formula & theory & shortest bond from adsorbate C to surface Cu [Å] & shortest bond from adsorbate O to surface Cu [Å] & longest C-C bond length within the adsorbate [Å] & C-O bond length within the adsorbate [Å] \\
\hline
CHCHCCHCHO on the (111) surface of copper & rev-vdW-DF2 & 1.97 & 1.98 & 1.44 & 1.27 \\